With DFT-LDA, we obtain for trigonal PbBiPO6 [P312, trigonal] an enthalpy of formation of -1.57 eV atom⁻¹.

Calculations on monoclinic BiCrBr6 [C2, monoclinic] with DFT-LDA (remark: doubtful: it includes the strain energy of another functional's geometry) yield an enthalpy of formation of -1.20 eV atom⁻¹.

Calculations on CrCo5 [P4/mmm] with mBEEF (remark: doubtful: it includes the strain energy of another functional's geometry) yield an enthalpy of formation of 0.05 eV atom⁻¹.

Calculations on Ag6InSn2 [C2/m] with rMS-RPBEl yield an enthalpy of formation of 0.01 eV atom⁻¹.

Calculations on orthorhombic Y2TiFe3Ge4 [C222, orthorhombic] with r²SCAN (remark: doubtful: it includes the strain energy of another functional's geometry) yield an enthalpy of formation of -0.53 eV atom⁻¹.

With GGA-PBEsol, we obtain for triclinic Mg2CdAs2O8 [P-1, triclinic] an enthalpy of formation of -1.82 eV atom⁻¹.

Calculations on trigonal SrSiVBiO8 [P3, trigonal] with r²SCAN yield an enthalpy of formation of -2.14 eV atom⁻¹.

With GGA-PBEsol, we obtain for rhombohedral V3RuNi3Si5 [R3m, rhombohedral] an enthalpy of formation of -0.27 eV atom⁻¹.